DFT results

| crystal | space group | method | result |
|---|---|---|---|
| La3RuPt | Pnma | r²SCAN | average QTAIM atomic volume of La 24.2 Å³; average QTAIM atomic volume of Ru 26.9 Å³; average QTAIM atomic volume of Pt 35.0 Å³ |
| Hf8Rh2O (hafnium rhodium oxide) | C2/m, #12 | r²SCAN | L* (CIELAB colour) 78; colour parameter a* 0.00; yellowness (b*) 4; chroma in the CIE L*a*b* colour space 4 |
| CCrNa2O7P | P2_1/m, #11 | r2SCAN+U | site-averaged Cr spin moment (incl. induced contributions) 3 μB |
| Zr-Al compound Zr3Al5 | Pmmm, #47 | r²SCAN | resistivity × MFP, worst axis 18.7 ×10⁻¹⁶ Ω m² |
| Rb2LiNbSe4 (rubidium lithium niobium selenide) | Fddd, #70 | HSE | calculated band-gap energy 2.46 eV |
| CaLa2Sb2 (calcium lanthanum antimonide) | P4/mbm, #127 | r2SCAN+rVV10 | average QTAIM atomic volume of Ca 17.3 Å³; average QTAIM atomic volume of La 26.8 Å³; average QTAIM atomic volume of Sb 42.0 Å³ |
| Nb-Ru-Ir compound Nb6RuIr5 | C2/m, #12 | r²SCAN | formation energy per atom -0.51 eV atom⁻¹ |
| Y2RhGe | P21/m | r²SCAN | atomic volume 22.3 Å³ per atom |